DFT results

Crystal  Space group  Case  Method  Remark  Result
InGaZnO4 (amorphous, low density, 5.24 g/cm³)  -  Ga atom (neighbours O at 1.80, 1.86 and 1.88 Å; H at 1.64 Å; nearest metal Zn at 2.98 Å; 1.64 Å from the defect) at an O vacancy holding two H (charge 0; as two H on metals; the missing O was bonded to 2 Ga and 1 Zn; nearest metals Ga at 1.7 Å, Ga at 1.9 Å, Zn at 3.4 Å, In at 3.9 Å and Ga at 4.1 Å)  r2SCAN ΔSCF  not checked against measurements; a learned potential made the glass  Ga 2p XPS binding energy shift vs. the mean over Ga atoms in the defect-free film 0.16 eV
amorphous In-Ga-Zn-O (In:Ga:Zn = 2:1:1)  -  Ga atom (with a share of the trapped electrons; neighbours O at 1.86 and 1.90 Å; H at 1.99 Å; nearest metal Ga at 2.48 Å; 1.99 Å from the defect) at an O vacancy holding one H (charge -1; as H on metal; the missing O was bonded to 1 In, 1 Ga and 1 Zn; nearest metals Zn at 1.9 Å, In at 2.2 Å, Ga at 2.4 Å, Ga at 3.0 Å and Ga at 3.4 Å)  LAK ΔSCF on r2SCAN geometries  not checked against measurements; a learned potential made the glass; metals trap two of the electrons, and in HSE06 such forms are almost never as stable as charge +1; includes a lasting rearrangement of the glass; without the cell's charged background, about 0.2 eV higher per unit of positive charge  Ga 2p XPS binding energy shift vs. the mean over Ga atoms in the defect-free film 0.04 eV
ZnO  -  Ga(Zn)-Mg(Zn) complex, charge +1, atom: Ga with 4 O at 1.87 to 1.88 Å, part of the defect  r2SCAN ΔSCF  such values missed their lab check, which had only other elements  Ga 2p XPS chemical shift vs. Ga on the Zn site (q = +1) 0.01 eV; initial-state term of ΔE_B(Ga 2p) (reference: Ga on the Zn site, defect charge +1) 0.00 eV; core-hole screening contribution to the Ga 2p binding-energy shift with respect to substitutional Ga_Zn with charge +1 0.01 eV
amorphous In-Ga-Zn-O (In:Ga:Zn = 2:2:1)  -  Ga atom (with a share of the trapped electrons; neighbours O at 1.87, 1.89 and 1.94 Å; nearest metal In at 2.65 Å; 4.68 Å from the defect) at interstitial H (charge -1; as a hydroxyl; nearest metals Ga at 2.3 Å, In at 2.5 Å, In at 2.7 Å, In at 2.9 Å and Zn at 3.2 Å)  LAK ΔSCF on r2SCAN geometries  not checked against measurements; a learned potential made the glass; metals trap two of the electrons, and in HSE06 such forms are almost never as stable as charge +1; without the cell's charged background, about 0.2 eV higher per unit of positive charge  Ga 2p XPS binding energy shift vs. the mean over Ga atoms in the defect-free film -0.47 eV
amorphous In-Ga-Zn-O (In:Ga:Zn = 1:4:1)  -  Ga atom (neighbours O at 1.84, 1.90, 1.94, 1.96 and 2.03 Å; nearest metal Ga at 2.92 Å; 2.51 Å from the defect) at interstitial H (charge +1; as a hydroxyl; nearest metals Ga at 2.5 Å, Ga at 2.5 Å, Ga at 2.7 Å, Ga at 2.7 Å and Ga at 2.8 Å)  r2SCAN ΔSCF  not checked against measurements; a learned potential made the glass; without the cell's charged background, about 0.2 eV higher per unit of positive charge  Ga 2p XPS binding energy shift vs. the mean over Ga atoms in the defect-free film 0.28 eV
Al2O3 on cation-terminated In0.5Ga0.5As(001)  -  Ga atom (bonded to 3 As at 2.39 to 2.42 Å; 3.1 Å from the defect's centre; 6.1 Å into the In0.5Ga0.5As from the interface) at an As vacancy (charge +1; 7.9 Å into the In0.5Ga0.5As from the interface) in a stack  r2SCAN ΔSCF on HSE06 geometries  atoms' shifts narrowly missed their lab check; one small model of the interface; the alloy is an ordered stand-in  ΔBE(Ga 2p) vs. the interior average of defect-free In0.5Ga0.5As 0.62 eV
β-Ga2O3  C2/m  N on O's site next to Sn on Ga's site, charge 0, on the O site with 4 Ga at 1.87 to 2.07 Å and the Ga site with 6 O at 1.94 to 2.07 Å, atom: Ga with 5 O at 1.93 to 2.24 Å and 1 N at 1.96 Å, 2.0 Å from the defect  HSE06 ΔSCF on r2SCAN geometries  such values missed their lab check, which had only other elements  Ga 2p core-level shift relative to the same site in the perfect crystal -0.31 eV; Ga 2p core-level binding energy shift relative to the average over Ga sites in the perfect crystal -0.35 eV
GaAs  -  Sn(Ga), charge +1, atom: Ga with 4 As at 2.44 to 2.47 Å, 4.1 Å from the defect  r2SCAN ΔSCF  such values missed their lab check, which had only other elements; one k-point can split like atoms by about 0.3 eV  Ga 2p core-electron binding energy shift (ΔCEBE) relative to the pristine lattice 0.26 eV; initial-state contribution to the Ga 2p core-level shift relative to the perfect crystal 0.27 eV; screening contribution to the Ga 2p binding-energy shift with respect to the pristine crystal -0.01 eV
GaN/SiO2 heterostructure formed on the polar surfaces of GaN  -  Ga atom (bonded to 3 N at 1.89 to 2.00 Å and 1 O at 2.01 Å; 2.2 Å from the defect's centre; 0.4 Å into the GaN from the interface at the N face (000-1) of GaN) at interstitial H (charge +1; 2.5 Å into the GaN from the interface at the N face (000-1) of GaN) in a stack  HSE06 ΔSCF  atoms' shifts narrowly missed their lab check; one small model of the interface  ΔBE(Ga 2p) vs. the interior average of defect-free GaN 1.50 eV
amorphous In-Ga-Zn-O (In:Ga:Zn = 1:3:6)  -  Ga atom (neighbours O at 1.80, 1.89 and 1.89 Å; H at 1.60 Å; nearest metal Zn at 3.04 Å; 1.6 Å from the defect) at an O vacancy holding two H (charge +2; as one H on metal and a hydroxyl; the missing O was bonded to 1 Ga and 3 Zn; nearest metals Ga at 1.7 Å, Zn at 2.0 Å, Zn at 2.1 Å, Zn at 2.4 Å and Ga at 3.3 Å)  r2SCAN ΔSCF  not checked against measurements; a learned potential made the glass; includes a lasting rearrangement of the glass; without the cell's charged background, about 0.2 eV higher per unit of positive charge  Ga 2p XPS binding energy shift vs. the mean over Ga atoms in the defect-free film 0.67 eV
amorphous gallium-zinc oxide (2:1 Ga:Zn)  -  Ga atom (neighbours O at 1.79, 1.84 and 1.90 Å; H at 1.64 Å; nearest metal Ga at 3.00 Å; 1.64 Å from the defect) at an O vacancy holding one H (charge +1; as H on metal; the missing O was bonded to 3 Ga; nearest metals Ga at 1.8 Å, Ga at 2.0 Å, Ga at 2.3 Å, Ga at 3.3 Å and Zn at 3.4 Å)  HSE06 ΔSCF on r2SCAN geometries  not checked against measurements; a learned potential made the glass; without the cell's charged background, about 0.2 eV higher per unit of positive charge  Ga 2p XPS binding energy shift vs. the mean over Ga atoms in the defect-free film 0.51 eV
rutile SnO2  P42/mnm  Ga(Sn)-V(O) complex, charge +1, atom: Ga with 5 O at 1.84 to 1.98 Å, part of the defect  PBEsol ΔSCF on r2SCAN geometries  such values missed their lab check, which had only other elements  Ga 2p XPS chemical shift vs. Ga on the Sn site (q = -1) 0.88 eV
amorphous In-Ga-Zn-O (In:Ga:Zn = 1:3:2)  -  Ga atom (neighbours O at 1.81, 1.82, 1.87 and 1.91 Å; nearest metal Zn at 3.08 Å; 2.39 Å from the defect) at interstitial H (charge +1; as a hydroxyl; nearest metals Ga at 2.4 Å, Zn at 2.5 Å, Ga at 2.9 Å, In at 3.0 Å and In at 3.0 Å)  r2SCAN ΔSCF  not checked against measurements; a learned potential made the glass; without the cell's charged background, about 0.2 eV higher per unit of positive charge  Ga 2p XPS binding energy shift vs. the mean over Ga atoms in the defect-free film 0.51 eV
amorphous In3GaZn2O8 capped with amorphous Al2O3  -  Ga atom (bonded to 5 O at 1.91 to 2.12 Å; 1.0 Å into the amorphous In3GaZn2O8 from the interface) in a stack  r2SCAN ΔSCF on HSE06 geometries  atoms' shifts narrowly missed their lab check; one small model of the interface  Ga 2p XPS peak shift towards higher binding energy from the average position inside the amorphous In3GaZn2O8 0.37 eV
SiO2 on the polar faces of Al0.25Ga0.75N  -  Ga atom (bonded to 4 N at 1.92 to 1.95 Å; 1.4 Å into the Al0.25Ga0.75N from the interface at the N face (000-1) of Al0.25Ga0.75N) in a stack  HSE06 ΔSCF  atoms' shifts narrowly missed their lab check; one small model of the interface  Ga 2p binding energy shift relative to the average inside the Al0.25Ga0.75N layer 0.32 eV
amorphous In-Ga-Zn oxide (In:Ga:Zn = 2:3:1)  -  Ga atom (neighbours O at 1.87, 1.90, 1.93 and 1.97 Å; H at 1.69 Å; nearest metal Ga at 2.91 Å; 1.69 Å from the defect) at an O vacancy holding one H (charge +1; as H on metal; the missing O was bonded to 1 In and 2 Ga; nearest metals Ga at 2.0 Å, In at 2.0 Å, Ga at 2.4 Å, Ga at 3.5 Å and Zn at 3.5 Å)  LAK ΔSCF on r2SCAN geometries  not checked against measurements; a learned potential made the glass; without the cell's charged background, about 0.2 eV higher per unit of positive charge  Ga 2p XPS binding energy shift vs. the mean over Ga atoms in the defect-free film -0.23 eV
amorphous indium-gallium oxide (1:2 In:Ga)  -  Ga atom (neighbours O at 1.85, 1.89, 2.04 and 2.08 Å; H at 1.63 Å; nearest metal Ga at 3.00 Å; 1.63 Å from the defect) at an O vacancy holding one H (charge -1; as H on metal; the missing O was bonded to 2 In and 2 Ga; nearest metals Ga at 1.9 Å, Ga at 2.4 Å, In at 2.5 Å, In at 2.6 Å and In at 2.7 Å)  LAK ΔSCF on r2SCAN geometries  not checked against measurements; a learned potential made the glass; metals trap two of the electrons, and in HSE06 such forms are almost never as stable as charge +1; without the cell's charged background, about 0.2 eV higher per unit of positive charge  Ga 2p XPS binding energy shift vs. the mean over Ga atoms in the defect-free film 0.05 eV
amorphous In-Ga-Zn oxide (In:Ga:Zn = 2:1:2)  -  Ga atom (neighbours O at 1.84, 1.85, 1.88 and 1.90 Å; nearest metal Zn at 2.89 Å; 3.3 Å from the defect) at an O vacancy (charge +2; the missing O was bonded to 2 In, 1 Ga and 1 Zn; nearest metals Zn at 1.9 Å, Ga at 2.0 Å, In at 2.4 Å, In at 2.6 Å and Ga at 3.3 Å)  LAK ΔSCF on r2SCAN geometries  not checked against measurements; a learned potential made the glass; without the cell's charged background, about 0.2 eV higher per unit of positive charge  Ga 2p XPS binding energy shift vs. the mean over Ga atoms in the defect-free film 0.38 eV